Simulation summary

InGaZnO<sub>4</sub> in a low-density amorphous state at 5.24 g/cm³, O atom (bonded to 2 In and 1 Ga; 3.20 Å from the defect) at an O vacancy (charge +2; the missing O was bonded to 1 Ga and 2 Zn; nearest metals Zn at 1.9 Å, Zn at 2.0 Å, Ga at 2.2 Å, Zn at 3.3 Å and Ga at 3.5 Å) by r2SCAN meta-GGA (remark: such values missed their lab check; a learned potential made the glass) => nuclear quadrupole coupling constant C_Q of ¹⁷O 5.20 MHz, EFG asymmetry parameter η 0.63